BEEF-vdW run on A15 Ti3Ir [Pm-3n] finished: a = 5.018 Å; vs experiment: a = 5.012 Å (A15)
MS2 run on Al2CuO4 [#227] (remark: in its own antiferromagnetic order) finished: net magnetic moment μ = 0.0 μB per atom